First-principles data

1. Ta2Mo3(110) surface in No. 123, 6.7 Å film: PET-OMAD-S (machine-learned potential) E_surf 3.0 J/m²
2. Cs2BiF6(10-10) surface in No. 164, 11.2 Å film: PET-MAD-S 1.6 (machine-learned potential) E_surf 0.2 J/m²